First-principles data

orthorhombic AgCuAs2S2 (No. 31)
functional: GGA-PBE
formation energy: -0.12 eV per atom

ZrTiN2 (P-6m2), (11-20) surface, 4.6 Å film
functional: GGA-PBEsol
density of states within about 0.2 eV of the Fermi energy: 0.677 states/eV per atom

trigonal Sn4S3Se4Te (No. 156), As(S) center (site 2 of 3), As doping level: 11.1%
functional: r2SCAN+rVV10
density of states within about 0.4 eV of the Fermi energy: 0.245 states/eV per atom

rhombohedral AgInTe2 (silver indium telluride) (No. 160), (11-20) facet, 9.3 Å slab
functional: WC
E_surf: 0.22 J m-2

orthorhombic Hf3AlN (No. 63)
functional: PET-OMAD-S (machine-learned potential)
formation energy: -1.04 eV per atom

BN (P-6m2), sheet, 2 layers
functional: r2SCAN+rVV10
remark: doubtful
conduction band minimum below the vacuum level: 1.02 eV
expt.: BN (cubic, F-43m): electron affinity -0.3 eV

YIn3N4 (Cmmm)
functional: DFT-LDA
remark: doubtful: it includes the strain energy of another functional's geometry
formation energy: -0.53 eV per atom

zinc blende gallium(III) phosphide(110) (No. 216), 9.6 Å slab
functional: GGA-PBEsol
mean nearest-neighbor separation: 2.335 Å
slab thickness between the outermost nuclei: 8.097 Å
separation of the closest pair of atoms: 2.316 Å

TiNiSn (I-4m2), under +0.75% of biaxial strain in the (001) plane
functional: GGA-PBE
lattice parameter a: 4.238 Å
c-axis lattice parameter: 5.920 Å

monoclinic Sb4As3Br3 (No. 12), ultrathin sheet, 2-layer-thick film
functional: optB86b-vdW
density of states within about 0.2 eV of the Fermi energy: 0.137 states/eV per atom

orthorhombic HfTiSi4(010) (No. 38), 3.6 Å slab
functional: GGA-PBEsol
mean nearest-neighbor separation: 2.492 Å
slab thickness between the outermost nuclei: 3.207 Å
separation of the closest pair of atoms: 2.404 Å

Hf2N2O (C2/m)
functional: r²SCAN
V/N: 11.8 Å^3/atom

tetragonal lithium indium oxide(100), 6.5 Å slab
functional: GGA-PBEsol
mean nearest-neighbor separation: 2.117 Å
slab thickness between the outermost nuclei: 4.555 Å
separation of the closest pair of atoms: 2.093 Å

orthorhombic InSe (indium monoselenide) (No. 58), (010) facet, 16.7 Å slab
functional: PET-MAD-S 1.6 (machine-learned potential)
E_surf: 0.78 J m-2

zinc blende ZnS(110) (No. 216), 9.6 Å slab
functional: DFT-LDA
remark: doubtful: it includes the strain energy of another functional's geometry
E_surf: 0.63 J m-2

orthorhombic TiTa3C4 (No. 47), Nb(Ta) center (site 2 of 2), on 1 of 12 sublattice sites
functional: PET-OMat-S (machine-learned potential)
substitution energy E_sub: 0.24 eV

monoclinic TiSnS4 (No. 10), ultrathin sheet, 2-layer-thick film
functional: GGA-PBE
remark: doubtful
density of states within about 0.2 eV of the Fermi energy: 0.143 states/eV per atom

W3MoSe4Te4 (Pm), neutral Te vacancy (site 1 of 4), 24-atom cell, from the pure elements
functional: rev-vdW-DF2
E_f: 2.64 eV

rhombohedral ScAlO3 (scandium aluminate) (No. 161)
functional: RPBE
remark: doubtful: it includes the strain energy of another functional's geometry
formation energy: -3.02 eV per atom

orthorhombic PdNiSi2(100) (No. 31), 10.2 Å slab
functional: GGA-PBE
work function: 4.53 eV

NaLi3H8N4 (I-4), neutral Li vacancy (6-fold site), 32-atom cell
functional: PBE+D3
net spin magnetic moment per cell: 1 μ_B
max. atomic spin moment m_s: 0.173 μ_B

monoclinic In3GaAl2As2Sb4 (No. 5)
functional: r²SCAN
density of states within about 0.4 eV of the Fermi energy: 0.358 states/eV per atom

orthorhombic Hf3SnO8 (No. 71), Al(Hf) center (site 1 of 2), on 1 of 6 sublattice sites
functional: SevenNet-l3i5 (machine-learned potential)
substitution energy E_sub: 4.39 eV

rhombohedral GeSb2Te4 (GST124) (No. 160), ultrathin sheet, 1-layer slab
functional: HSE
remark: doubtful
ionization potential: 4.79 eV